Calculated properties

We ran optB88-vdW//rev-vdW-DF2 on adsorbed CF on Ru(0001) (remark: the same calculation in rev-vdW-DF2 missed its lab check) and found that its formation energy E_f with respect to gaseous CH₄, HF and H₂ is 1.06 eV.
We ran RPBE//rev-vdW-DF2 on CCO on O/Mo(110) at an O precoverage of 10.7 atoms/nm² (1.12 nm² surface supercell) (remark: the same calculation in rev-vdW-DF2 missed its lab check on clean surfaces; the layer has a lower arrangement that the search missed) and found that its formation energy E_f with respect to gaseous CH₄, H₂O and H₂ is 2.84 eV and its shift in adsorption energy vs. the clean surface (positive if weaker) is 0.07 eV.
When CH on the mixed silicon/titanium-terminated Ti₅Si₃ (0001) surface is calculated with rev-vdW-DF2 (remark: this method missed its lab check; the program warned about an electronic state), the E_f (vs. CH₄(g), H₂(g)) is 0.30 eV.
When interstitial H in amorphous InGaZnO4 of low density (4.75 g/cm³) (mean over 7 sites with 1 Ga around the site, Fermi level at the conduction band minimum, against ½H2) is calculated with HSE (remark: a learned potential made the glass; not checked against measurements), the defect formation energy for q = -1, with only the hydride counted at q = -1 is 0.72 eV.
When COOH on the mixed aluminum/iridium-terminated IrAl (110) surface is calculated with r2SCAN+rVV10//rev-vdW-DF2 (remark: the same calculation in rev-vdW-DF2 missed its lab check), the formation energy E_f with respect to gaseous H₂O, CH₄ and H₂ is 0.91 eV.
We ran HSE06 (relaxed in HSE06) on an interstitial O2 molecule in amorphous In-Zn oxide (In:Zn = 1:3) (at a site beside a void where it rests at charge 0 as a triplet O2 molecule, with O bonded to no metal, and O bonded to Zn at 2.47 Å, Fermi level at the conduction band minimum, against O2 gas) (remark: a learned potential made the glass; not checked against measurements, and a related check on crystals missed; without dispersion; one site in one model) and found that its formation energy in charge state 0 is 1.24 eV and its formation energy in charge state -1 is 0.72 eV.
We ran rev-vdW-DF2 on Mo(PF3)2 adsorbed on Si-terminated Mo3Si(110) (remark: this method missed its lab check) and found that its E_f (vs. Mo(s), HF(g), PH₃(g), H₂(g)) is -4.52 eV.
When Mo(N(CH3)2)3 adsorbed on Si-terminated tetragonal MoSi2(112) precovered with 14.5 Si per nm² (1.65 nm² surface supercell) is calculated with optB88-vdW//rev-vdW-DF2 (remark: the same calculation in rev-vdW-DF2 missed its lab check on clean surfaces; the surface itself rearranges; an adsorbed state may be short-lived; the search may have missed a lower arrangement of the layer), the E_f (vs. Mo(s), CH₄(g), NH₃(g), H₂(g)) is 4.63 eV and the shift in adsorption energy vs. the clean surface (positive if weaker) is 1.86 eV.
We ran rev-vdW-DF2 on Mo(OH)Cl₂ bound to the (001) face of β-Mo₂N terminated by both molybdenum and nitrogen (remark: this method missed its lab check; some starts fell apart, so it may be short-lived) and found that its E_f (vs. Mo(s), HCl(g), H₂O(g), H₂(g)) is -3.86 eV.
We ran HSE on oxygen interstitial (O_i) in a-In-Ga-Zn-O with In:Ga:Zn = 1:4:1 (site with a peroxide local minimum at q = 0, O–cation distances 2.19 Å (In) and 2.19 Å (In) at one end, 1.87 Å (Ga) and 2.27 Å (In) at the other, E_F = E_VBM + E_g, w.r.t. ½O₂) (remark: a learned potential made the glass; not checked against measurements, and a related check on crystals missed; one site in one model; includes a lasting rearrangement of the glass) and found that its formation energy in charge state -2 is -2.36 eV.
When Ir(111) with adsorbed SiOC(CH₃)(CHC(CH₃)(O)) is calculated with rev-vdW-DF2 (remark: this method missed its lab check), the E_form using CH₄, H₂O, SiH₄ and H₂ gases as references is 2.31 eV.
When a-InGaZnO (In:Ga:Zn = 5:1:3) with one O atom replaced by N (oxygen position formerly bound to zinc (1.99 Å) and indium (2.05, 2.09 Å), electron chemical potential at the CBM, atomic references ½N₂ and ½O₂) is calculated with HSE (remark: a learned potential made the glass; not checked against measurements, and a related check on crystals missed; one site in one model), the formation energy in charge state +1 is 5.68 eV and the formation energy in charge state -1 is 4.65 eV.
When fluorine interstitial (F_i) in a-In-Ga-Zn-O with In:Ga:Zn = 3:1:1 (fluoride site in the -1 state, F bound to 3 In (2.20, 2.32, 2.52 Å), E_F at the CB edge, vs. ½F₂) is calculated with HISS (remark: a learned potential made the glass; not checked against measurements; one site in one model), the formation energy in charge state -1 is -3.44 eV.
When CH₃CCHC/NiSi(010) (Ni/Si-terminated, axis convention b < a < c) is calculated with RPBE//rev-vdW-DF2 (remark: the same calculation in rev-vdW-DF2 missed its lab check), the E_f (vs. CH₄(g), H₂(g)) is 4.84 eV.
We ran HSE on a defect of charge +2 consisting of holes self-trapped as a peroxide in an amorphous oxide of indium, gallium and zinc in the atomic ratio 2:1:3 (on atoms within a few Å of an O site at the top of the valence band, originally bonded to Zn at 1.88 Å, Zn at 1.91 Å, Zn at 1.93 Å, Zn at 1.99 Å, Fermi level at the conduction band minimum, against the perfect film) (remark: a learned potential made the glass; not checked against measurements, and a related check on crystals missed; one site in one model) and found that its formation energy in charge state +2 is 2.64 eV.
When substitutional N on the O site in amorphous In-Ga-O (In:Ga = 1:1) (oxygen position formerly bound to gallium (1.83 Å) and indium (2.09, 2.10 Å), electron chemical potential at the CBM, atomic references ½N₂ and ½O₂) is calculated with DD-PBE0 (remark: a learned potential made the glass; not checked against measurements, and a related check on crystals missed; one site in one model), the formation energy in charge state -1 is 3.87 eV.
We ran RPBE//rev-vdW-DF2 on RhCl(CO) adsorbed on Rh(111) with a precoverage of 6.0 CO nm⁻² (1.01 nm² surface supercell) (remark: the same calculation in rev-vdW-DF2 missed its lab check on clean surfaces) and found that its energy of formation from Rh(s), CH₄(g), H₂O(g), HCl(g) and H₂(g) is 1.75 eV and its shift in adsorption energy vs. the clean surface (positive if weaker) is 0.62 eV.
We ran rev-vdW-DF2 on Ti(CH₃)(NH)Cl₃ on the mixed nitrogen/titanium-terminated TiN (100) surface (remark: this method missed its lab check) and found that its energy of formation from Ti(s), CH₄(g), HCl(g), NH₃(g) and H₂(g) is -6.23 eV.
We ran r²SCAN on substitutional N on the O site in amorphous In-Zn-O (In:Zn = 1:5) (O site with original O–Zn bond lengths of 1.94, 1.94, 2.03 and 2.14 Å, E_F at the CBM, referenced to ½N₂ and ½O₂) (remark: a learned potential made the glass; not checked against measurements, and a related check on crystals missed; one site in one model; in a larger cell the conduction band may take its electrons) and found that its formation energy in charge state -1 is 4.59 eV.
When oxygen vacancy (V_O) close to the interface between amorphous HfO₂ and amorphous InGa₃Zn₂O₈ (6.3 Å from interface 2 in a-InGa₃Zn₂O₈, coordinated by 3 Ga and 1 Zn, E_F at the a-InGa₃Zn₂O₈ VBM, chemical potential referenced to O₂ molecules) is calculated with HISS (remark: one site in one model; not checked against measurements), the defect formation energy in charge state +1 is 1.79 eV and the defect formation energy in charge state 0 is 4.20 eV.
When interstitial H near the interface of HfO2 on Si(001) (3.7 Å into the Si from interface 1, the upper (001) face of Si against HfO2, bonded to 2 Si at charge +1, bonded to 1 Si at charge -1, Fermi level at the VBM of Si, against H2 molecules) is calculated with HSE (remark: one site in one model; its depth differs with its charge; not checked against measurements), the defect formation energy in charge state -1 is 2.37 eV.
When Hf(HN(CH3)2)(NH) adsorbed on Hf/N-terminated HfN(100) is calculated with r2SCAN+rVV10//rev-vdW-DF2 (remark: the same calculation in rev-vdW-DF2 missed its lab check; the program warned about an electronic state), the E_f (vs. Hf(s), CH₄(g), NH₃(g), H₂(g)) is 0.59 eV.
When CuH adsorbed on Al-terminated θ-CuAl2(001) is calculated with rev-vdW-DF2 (remark: this method missed its lab check), the formation energy from bulk Cu and gaseous H₂ is 0.07 eV.
When SiH₃ adsorbed on (100)-oriented, Co/Si-terminated CoSi after predeposition of 20.5 Co atoms per nm² (1.17 nm² surface supercell) is calculated with optB88-vdW//rev-vdW-DF2 (remark: the same calculation in rev-vdW-DF2 missed its lab check on clean surfaces; an adsorbed state may be short-lived), the E_f (vs. SiH₄(g), H₂(g)) is -1.95 eV and the shift in adsorption energy vs. the clean surface (positive if weaker) is -0.92 eV.